Calculated properties

With PBEsol, we obtain for K substituting for Ba (3-fold site) in Ba4O3 (R-3m) (1 in 16) an average DOS within approximately ±0.4 eV of the Fermi level of 0.353 states/eV per atom.
Calculations on Cu substituting for Sc in rock-salt ScS (Fm-3m) (1 in 16) with r²SCAN+SOC yield an average DOS within approximately ±0.4 eV of the Fermi level of 0.490 states/eV per atom.
With MVS, we obtain for In3 Mg5 Sr2 (P-4m2) (remark: doubtful) an average DOS within approximately ±0.4 eV of the Fermi level of 0.453 states/eV per atom.
Calculations on Cd replacing Tl (CdTl) in Ag1 Fr2 I6 Tl1 (Fm-3m) (1 in 4) with SCAN+rVV10 (remark: doubtful) yield an average DOS within approximately ±0.4 eV of the Fermi level of 0.456 states/eV per atom.
With PBEsol, we obtain for a neutral Ir vacancy (VIr) (site 2 of 3) in Fe1 Ir5 (Cmmm) (48-atom cell) an average DOS within approximately ±0.4 eV of the Fermi level of 1.105 states/eV per atom, a spin polarisation in the vicinity of the Fermi level of 2.82 %, a total spin moment m_s of the cell of 0.636 μB and a maximum spin magnetic moment on a single atom of 2.396 μB.
With PBEsol, we obtain for a neutral Ga antisite on the C site (GaC) (site 2 of 2) in C3 Ga2 Ti5 (R-3m) (40-atom cell) an average DOS within approximately ±0.4 eV of the Fermi level of 0.402 states/eV per atom.
With HISS, we obtain for Co replacing Ru (CoRu) (site 4 of 7) in Ir5 Ru7 (P3m1) (14.3% Co) (remark: doubtful: the cell isn't fully relaxed) an average DOS within approximately ±0.4 eV of the Fermi level of 0.598 states/eV per atom, a spin polarisation in the vicinity of the Fermi level of -2.59 %, a total spin moment m_s of the cell of 4.577 μB and a maximum spin magnetic moment on a single atom of 2.429 μB.
Calculations on Hf substituting for Ta (site 1 of 2) in Ti2TaNbC2 (P3m1) (12.5% Hf) with PBEsol yield an average DOS within approximately ±0.4 eV of the Fermi level of 0.750 states/eV per atom.
Calculations on Pd1 Pt1 Sn4 (P4/mmm) with HSE06 yield an average DOS within approximately ±0.4 eV of the Fermi level of 0.261 states/eV per atom.
With PBEsol, we obtain for Au5Sn (R32) an average DOS within approximately ±0.4 eV of the Fermi level of 0.282 states/eV per atom.
With HSE06, we obtain for Ni replacing Ru (NiRu) in Cu1 Ru2 Sc3 (P4/mmm) (12.5% Ni) an average DOS within approximately ±0.4 eV of the Fermi level of 0.439 states/eV per atom.
With BEEF-vdW, we obtain for Sn substituting for Al (site 3 of 4) in Al4Hf2ZrC6 (R3m) (1 in 16) an average DOS within approximately ±0.4 eV of the Fermi level of 0.129 states/eV per atom.
Calculations on a neutral Si antisite on the Mo site (SiMo) (site 1 of 3) in C2 Mo1 Si1 (P1) (24-atom cell) with LDA yield an average DOS within approximately ±0.4 eV of the Fermi level of 0.346 states/eV per atom.
With PBEsol, we obtain for K substituting for Sr in BaSrTiNbO6 (F-43m) (1 in 4) (remark: doubtful: the k-mesh, or the interpolation on it, may be too coarse) an average DOS within approximately ±0.4 eV of the Fermi level of 0.174 states/eV per atom.
With HSE06, we obtain for Ag1 Au3 La2 Sn4 (P-4m2) an average DOS within approximately ±0.4 eV of the Fermi level of 0.316 states/eV per atom.
With r²SCAN+SOC, we obtain for Zn replacing Al (ZnAl) (next to 6 Al, 2 Nb, 2 Ti and 2 W) in Al5 Nb1 Ti1 W1 (P4/mmm) (1 in 20) an average DOS within approximately ±0.4 eV of the Fermi level of 0.472 states/eV per atom.
With r2SCAN, we obtain for the neutral Ir self-interstitial (Ir_i) in Ca3 Ir2 Si4 (C2/m) (27-atom cell) an average DOS within approximately ±0.4 eV of the Fermi level of 0.348 states/eV per atom.
With PBEsol, we obtain for Cd replacing Au (CdAu) in Au1 Cu2 S4 Sb1 (I-42m) (1 in 4) an average DOS within approximately ±0.4 eV of the Fermi level of 0.340 states/eV per atom.
Calculations on a neutral Ta vacancy (VTa) in In4 Ta1 Ti5 (P4/mmm) (40-atom cell) with PBEsol yield an average DOS within approximately ±0.4 eV of the Fermi level of 0.969 states/eV per atom.
With LDA (VWN), we obtain for Pt replacing Ge (PtGe) in Fe3 Ge1 (Pm-3m) (1 in 8) an average DOS within approximately ±0.4 eV of the Fermi level of 0.990 states/eV per atom, a spin polarisation in the vicinity of the Fermi level of -34.84 %, a total spin moment m_s of the cell of 50.98 μB and a maximum spin magnetic moment on a single atom of 2.150 μB.
Calculations on a neutral interstitial O atom (O_i) in Ge1 Hf1 Ti1 (P4/nmm) (24-atom cell) with BLYP yield an average DOS within approximately ±0.4 eV of the Fermi level of 0.684 states/eV per atom.
With optB86b-vdW, we obtain for B substituting for C in V3Al2C (P4132) (1 in 4) an average DOS within approximately ±0.4 eV of the Fermi level of 0.542 states/eV per atom.
Calculations on copper monoxide (I4/m) with r²SCAN+D3(BJ) yield an average DOS within approximately ±0.4 eV of the Fermi level of 0.527 states/eV per atom.
Calculations on Co2 Zn1 Zr1 (Fm-3m) with optPBE-vdW yield an average DOS within approximately ±0.4 eV of the Fermi level of 0.554 states/eV per atom.
With PBEsol+SOC, we obtain for Ru substituting for Rh (next to 6 Al and 3 U) in URhAl (P-62m) (11.1% Ru) an average DOS within approximately ±0.4 eV of the Fermi level of 1.710 states/eV per atom, a total spin moment m_s of the cell of 12.83 μB, a maximum spin magnetic moment on a single atom of 1.399 μB and a highest atom-resolved orbital moment m_L in absolute value of 1.493 μB.
With PBEsol, we obtain for As4 P3 S1 Y8 (R-3m) an average DOS within approximately ±0.4 eV of the Fermi level of 0.174 states/eV per atom.
Calculations on Zr replacing Y (ZrY) in Cu1 Mg3 Rh1 Y3 Zn1 (P3) (1 in 9) with HSE06 yield an average DOS within approximately ±0.4 eV of the Fermi level of 0.648 states/eV per atom.
With SOGGA, we obtain for a neutral Sc vacancy (VSc) (site 1 of 2) in Ga12 Sc3 Zr1 (P4/mmm) (32-atom cell) an average DOS within approximately ±0.4 eV of the Fermi level of 0.400 states/eV per atom.
Calculations on the neutral Ge self-interstitial (Ge_i) in Ag2 Ga1 Ge1 Sr1 (I4mm) (25-atom cell) with HSE06 yield an average DOS within approximately ±0.4 eV of the Fermi level of 0.279 states/eV per atom.
Calculations on a neutral Sn vacancy (VSn) in Hf6 Mn1 Sn2 (P-62m) (27-atom cell) with PBEsol yield an average DOS within approximately ±0.4 eV of the Fermi level of 0.971 states/eV per atom.
With r2SCAN, we obtain for Ge4 Pt2 Ta1 Zr3 (Cm) an average DOS within approximately ±0.4 eV of the Fermi level of 0.466 states/eV per atom, a VRH shear modulus G of 53.67 GPa, a Young's modulus (Voigt–Reuss–Hill average) of 145.2 GPa, a Poisson's ratio ν_H in the Hill approximation of 0.353, an isotropic aggregate V_P of 4.699 km s⁻¹ and a speed of sound (shear waves, polycrystal) of 2.240 km s⁻¹.
With HSE06, we obtain for Ni3N (P6322) an average DOS within approximately ±0.4 eV of the Fermi level of 0.372 states/eV per atom.